Compound, Space group, Case, Method, Remark, Result
In₂Pt₂Ba, No. 139, -, optPBE-vdW, -, V/N 25.2 A^3/atom
YPd3P, I4mm, -, HSE06, -, ΔHf -1.03 eV per atom
Cd₃PI₃, No. 6, -, HSE06, -, calculated Eg 2.28 eV
ordered Cd₀.₅Zn₀.₅GeSb₂, No. 82, -, HSE06, -, ΔHf -0.04 eV per atom
SrNiF6, R-3m, -, r2SCAN, -, lowest zone-centre optic mode frequency (negative when imaginary) -47.87 cm⁻¹
SnPdLa, No. 189, -, PBEsol+U+SOC, -, DOS near EF (about ±0.2 eV) 0.300 states/eV per atom
CsCl₂, No. 12, -, PET-OMAD-S (machine-learned potential), without LO-TO splitting, highest optical phonon frequency at Γ 350 cm⁻¹
SrBa₂Sb₂, No. 164, -, r2SCAN, -, calculated Eg 0.57 eV
ordered ZnS₀.₇₅Te₀.₂₅, No. 160, -3% uniaxial strain along [0001], PET-OMAD-S (machine-learned potential), -, V/N 20.9 A^3/atom
Sb₂S₂Se, No. 166, "-2.25% biaxial strain in the (0001) plane, other dimensions held", HSE06+D3, without LO-TO splitting, highest optical phonon frequency at Γ 311 cm⁻¹
CdLiKS₂, No. 13, -, PBEsol, -, V/N 25.4 A^3/atom
Fe₅Hf, No. 216, -, PET-OMat-S (machine-learned potential), -, isotropic aggregate VP 5.066 km/s; transverse sound velocity vt of the polycrystalline aggregate 2.650 km/s; Debye temperature ΘD from the average sound velocity 376.2 K
MoCdN₂, No. 194, -, PBEsol, -, lowest zone-centre optic mode frequency (negative when imaginary) 37.99 cm⁻¹
Ag₂PS₄, No. 121, -, PET-OMat-S (machine-learned potential), -, elastic modulus C11 13.82 GPa; elastic modulus C12 60.90 GPa; elastic modulus C13 35.54 GPa; elastic modulus C33 24.61 GPa; elastic modulus C44 3.71 GPa
AgSeF₆, No. 225, -, MS1, -, DOS near EF (about ±0.2 eV) 0.150 states/eV per atom
B₃NP₂, No. 44, -1.5% uniaxial strain along [010], PBEsol, -, V/N 9.4 A^3/atom